| Crystal | System | Functional | Remark | Height above the sheet's mid-plane [Å] |
|---|---|---|---|---|
| single Pd atom on unsupported 1H-phase WSe2 monolayer with one substitutional O at an upper-face Se site | where it lands from above | r²SCAN+rVV10 | this method missed its lab check | 2.85 |